Simulation summary

Sn2SiO4 (P-1, triclinic) / r2SCAN+rVV10 / computed Eg (direct) 2.55 eV
Tl8PbSnTe6 (I4/m) / r2SCAN+rVV10 / magnetization M 0.00 μB/atom
Fe9P (iron phosphide) (P6_3/mmc, hexagonal) / r2SCAN meta-GGA / average volume per atom 11.7 Å3/atom
Al2Se3 (aluminum selenide) (Cmc2_1, orthorhombic), no spin / r2SCAN+rVV10 / density 4.21 g/cm^3 / cohesive energy 4.10 eV/atom; vs measured: Al2Se3 (defect wurtzite, P63mc): density = 3.91 g/cm³; Al2Se3 (phase not stated): cohesive energy = 3.93 eV per atom (heats of formation)
Mn2GeTe4 (P-4m2) / r2SCAN+rVV10 / shear modulus 13 GPa / Young's modulus (Y) 32 GPa
AlZnSiP3 (Cm, monoclinic) / LAK / ΔHf -0.51 eV/atom
FePtAl2 (Fm-3m), double counting: fixed, bands: pbesol, kelvin: 600 / PBEsol+DMFT at 600 K with a fixed double counting / relative DMFT spectral weight of the magnetic ions at the poorer gap edge (taken as 0 for no gap or a gap set by a wide band) 0.00 %
GaTiN2 (gallium titanium nitride) (P3m1, trigonal) / r2SCAN meta-GGA / density 5.78 g/cm^3 / decomposition energy ΔEd (compound minus competing phases) 54 meV per atom / DOS(EF) 0.21 per eV per atom